Calculated properties

According to r2SCAN, the rutile titanium dioxide(001) surface (7.4 Å thick film) has a surface energy of 1.94 J/m2. As measured, TiO2 (rutile, P42/mnm) has a mean surface energy of 2.2 J/m² (anhydrous surface).
According to HSE06, Ca2GeS4 (space group Fddd) has a calculated band gap of 3.24 eV.